[CCSD(T)//ωB97X-D3(BJ)] bimolecular gas-phase insertion step SiHCl + SiH(CH3)3 → CH3Si(CH3)2SiH2Cl (remark: the same calculation in ωB97M-V missed its lab check on activation energies): activation enthalpy at 298 K (from separated reactants, singlet path) = -10.4 kJ/mol
[ωB97M(2)//PBE0-D3(BJ)] gas-phase reaction SiH3OH → SiHOH + H2 (remark: the same calculation in ωB97M-V missed its lab check on main-group barriers): activation enthalpy at 298 K (one step) = 278.1 kJ/mol
[PW6B95-D3(BJ)//ωB97X-D3(BJ)] IrH(CO)4 + Si2H6 → Ir(SiH3)(CO)4 + SiH4 (silylation, gas phase) (remark: not checked against measurements): activation enthalpy at 298 K (from separated reactants, singlet path) = 223.4 kJ/mol
[ωB97M(2)//PBE0-D3(BJ)] gas-phase reaction MgCp2 + H2O → MgCp(OH) + CpH (remark: not checked against measurements; the saddle lies below the separated products; the barrier from the reactants' complex may be much higher): activation enthalpy at 298 K (one step, from separated reactants) = 27.3 kJ/mol
[PW6B95-D3(BJ)//ωB97X-D3(BJ)] Al(CH3)2Cl + SiH2Cl2 → Al(SiHCl2)(CH3)2 + HCl (silylation, gas phase) (remark: not checked against measurements; the saddle lies below the separated products): activation enthalpy at 298 K (from separated reactants, singlet path) = 153.7 kJ/mol
[ωB97M(2)//PBE0-D3(BJ)] the gas-phase reaction Co(MeCp)(cod) + H2 → CoH(cod) + MeCpH, cod: 1,5-cyclooctadiene (remark: not checked against measurements; the saddle lies below the separated products; far from the other functionals; the products need a change of spin; oxidative addition wasn't searched): activation enthalpy at 298 K (one step, from separated reactants) = 317.8 kJ/mol
[r²SCAN-D4//PBE0-D3(BJ)] gas-phase reaction CdMe2 + NH3 → CdMe(NH2) + CH4 (remark: not checked against measurements; a structure keeps a stray imaginary mode; the barrier from the reactants' complex may be much higher): activation enthalpy at 298 K (one step, from separated reactants) = 105.7 kJ/mol
[r²SCAN-D4//ωB97X-D3(BJ)] the gas-phase ligand exchange NbF5 + BCl3 → NbClF4 + BCl2F (remark: not checked against measurements): activation enthalpy at 298 K (from separated reactants, singlet path) = -3.7 kJ/mol
[ωB97M-V//ωB97X-D3(BJ)] the gas-phase ligand exchange BCl3 + Al(C2H5)3 → BCl2CH2CH3 + Al(C2H5)2Cl (remark: not checked against measurements): activation enthalpy at 298 K (from separated reactants, singlet path) = -5.8 kJ/mol
[CCSD(T)//PBE0-D3(BJ)] gas-phase reaction Al(iBu)3 + H2O → Al(iBu)2(OH) + isobutane (remark: not checked against measurements; the reactants first form a complex; the barrier from the reactants' complex may be much higher): activation enthalpy at 298 K (one step, from separated reactants) = -7.5 kJ/mol
[PBE0-D3(BJ)//ωB97X-D3(BJ)] gas-phase reaction HF + SiCl(OSiH3)3 → HCl + SiF(OSiH3)3, second reactant: a molecular model of a chloride; surface modeled: silica (remark: not checked against measurements): activation enthalpy at 298 K (from separated reactants, singlet path) = 104.0 kJ/mol
[PBE0-D3(BJ)//ωB97X-D3(BJ)] gas-phase abstraction Mo(PhEt)2 + OH → Mo(cyclo[C(CHCH3)CHCHCHCHCH])(PhEt) + H2O, PhEt: ethylbenzene (remark: the same calculation in ωB97M-V missed its lab check on activation energies): activation enthalpy at 298 K (from separated reactants, doublet path) = -101.0 kJ/mol
[ωB97M-V//ωB97X-D3(BJ)] gas-phase reaction Si(CH3)3(N(CH3)2) + Si(NH2)4 → Si(CH3)3(NHSi(NH2)3) + HN(CH3)2, second reactant: a molecular model of an amino group; surface modeled: silicon nitride (remark: not checked against measurements): activation enthalpy at 298 K (from separated reactants, singlet path) = 125.1 kJ/mol
[ωB97M(2)//PBE0-D3(BJ)] the gas-phase reaction Y(EtCp)3 + HF → Y(EtCp)2F + EtCpH (remark: not checked against measurements; the reactants first form a complex; the barrier from the reactants' complex may be much higher): activation enthalpy at 298 K (one step, from separated reactants) = -22.8 kJ/mol
[ωB97M(2)//ωB97M-V] gas-phase reaction Ta(NtBu)(NEt2)3 + SiH4 → Ta(NtBu)H(NEt2)2 + SiH3(NEt2) (remark: not checked against measurements; the saddle lies below the separated products): activation enthalpy at 298 K (one step, from separated reactants) = 53.9 kJ/mol
[ωB97M(2)//PBE0-D3(BJ)] gas-phase reaction IrHBr2 → IrBr + HBr (remark: not checked against measurements; the saddle lies below the separated products): activation enthalpy at 298 K (one step) = 151.0 kJ/mol
[CCSD(T)//PBE0-D3(BJ)] gas-phase reaction Sc(NMe2)3 → ScH(NMe2)2 + MeN=CH2 (remark: not checked against measurements; the saddle lies below the separated products): activation enthalpy at 298 K (one step) = 109.5 kJ/mol
[optB88-vdW//PBE0-D3(BJ)] gas-phase reaction SiCl3CH3 → SiCl2CH2 + HCl (remark: the same calculation in ωB97M-V missed its lab check on main-group barriers; the saddle lies below the separated products): activation enthalpy at 298 K (one step) = 309.7 kJ/mol
[PBE0-D3(BJ)//ωB97X-D3(BJ)] reaction of SiH4 with HCl to form SiH3Cl and H2 in the gas phase (remark: the same calculation in ωB97M-V missed its lab check on activation energies): activation enthalpy at 298 K (from separated reactants, singlet path) = 138.7 kJ/mol
[PBE0-D3(BJ)//ωB97X-D3(BJ)] gas-phase reaction HN(CH3)2 + Si(CH3)(OSiH3)3 → CH4 + Si(OSiH3)3(N(CH3)2), second reactant: a molecular model of a methyl; surface modeled: a low-k organosilicate (remark: not checked against measurements): activation enthalpy at 298 K (from separated reactants, singlet path) = 163.0 kJ/mol
[r²SCAN-D4//ωB97X-D3(BJ)] gas-phase ligand exchange RhCp(CO)2 + Al(CH3)3 → Rh(CH3)(CO)2 + Al(CH3)2Cp (remark: not checked against measurements; the saddle lies below the separated products; part of the path wasn't followed, so the barrier may be higher): activation enthalpy at 298 K (from separated reactants, singlet path) = 45.3 kJ/mol
[PW6B95-D3(BJ)//ωB97X-D3(BJ)] reaction of MoOCl4 with N2H4 to form MoO(NH2NH)Cl3 and HCl in the gas phase (remark: the same calculation in ωB97M-V missed its lab check on activation energies): activation enthalpy at 298 K (from separated reactants, singlet path) = -30.3 kJ/mol
[PBE0-D3(BJ)] gas-phase reaction MoCl4(PMe3)2 + SiH4 → MoHCl3(PMe3)2 + SiH3Cl (remark: not checked against measurements; oxidative addition wasn't searched): activation enthalpy at 298 K (one step, from separated reactants) = 129.0 kJ/mol, activation entropy at 298 K and 1 bar (one step, from separated reactants) = -178 J/(mol K)
[CCSD(T)//PBE0-D3(BJ)] gas-phase reaction Ta(OMe)5 + NH3 → Ta(NH2)(OMe)4 + MeOH (remark: not checked against measurements; the saddle lies below the separated products; the barrier from the reactants' complex may be much higher): activation enthalpy at 298 K (one step, from separated reactants) = 11.4 kJ/mol
[PW6B95-D3(BJ)//ωB97X-D3(BJ)] gas-phase reaction HF + Si(NH2)4 → NH3 + SiF(NH2)3, second reactant: a molecular model of an amino group; surface modeled: silicon nitride (remark: not checked against measurements; part of the path wasn't followed, so the barrier may be higher): activation enthalpy at 298 K (from separated reactants, singlet path) = -1.3 kJ/mol
[CCSD(T)//ωB97X-D3(BJ)] the gas-phase abstraction Al(CH3)2Cl + OH → Al(CH2)(CH3)Cl + H2O (remark: the same calculation in ωB97M-V missed its lab check on activation energies; the saddle lies below the separated products): activation enthalpy at 298 K (from separated reactants, doublet path) = -106.6 kJ/mol
[PW6B95-D3(BJ)//ωB97X-D3(BJ)] the gas-phase silylation Ni(CH2CHCH2)Cp + SiH2Cl2 → Ni(SiHCl2)Cp + CH3CHCH2 (remark: not checked against measurements; part of the path wasn't followed, so the barrier may be higher): activation enthalpy at 298 K (from separated reactants, singlet path) = 59.0 kJ/mol
[ωB97M-V//ωB97X-D3(BJ)] gas-phase protolysis Ru(EtCp)2 + HCOOH → Ru(EtCp)(HCOO) + EtCpH, EtCpH: 1-ethylcyclopentadiene (remark: this method missed its lab check on activation energies; the saddle lies below the separated products): activation enthalpy at 298 K (from separated reactants, singlet path) = 174.1 kJ/mol
[r²SCAN-D4//ωB97X-D3(BJ)] the gas-phase protolysis InCl3 + HI → InCl2I + HCl (remark: the same calculation in ωB97M-V missed its lab check on activation energies; the saddle lies below the separated products): activation enthalpy at 298 K (from separated reactants, singlet path) = -34.7 kJ/mol
[CCSD(T)//PBE0-D3(BJ)] gas-phase reaction MoH(NMe2)3 → Mo(NMe2)2 + HNMe2 (remark: not checked against measurements; the saddle lies below the separated products; a ground state's spin is unsure; the products need a change of spin): activation enthalpy at 298 K (one step) = 161.4 kJ/mol
[ωB97M-V//ωB97X-D3(BJ)] gas-phase abstraction Ru(C6H6)(chd) + OH → Ru(cyclo[CH2CHCHCHCHCH])(C6H6) + H2O, chd: 1,3-cyclohexadiene (remark: this method missed its lab check on activation energies; part of the path wasn't followed, so the barrier may be higher): activation enthalpy at 298 K (from separated reactants, doublet path) = -58.2 kJ/mol
[ωB97M(2)//ωB97M-V] gas-phase reaction Zr(MeCp)Et3 → Zr(MeCp)HEt2 + C2H4 (remark: not checked against measurements; the saddle lies below the separated products): activation enthalpy at 298 K (one step) = 95.4 kJ/mol